Computed values

| Formula | System | Method | Remark | Ionisation energy (from the bulk band edge, polarization's positive face) [eV] | Ionisation energy (from the bulk band edge, polarization's negative face) [eV] |
|---|---|---|---|---|---|
| free-standing HfO2 slab (parent phase: polar orthorhombic Pca21, orientation: (101), cation layers: 8) | P ∥ c, 2 × (O → 2 F) per face, 36 Å² cell | r2SCAN+rVV10 | the same calculation in HSE06 missed its lab check; it may have no barrier to the lower form; only metastable; the k-mesh can miss a band edge | 8.38 | 10.02 |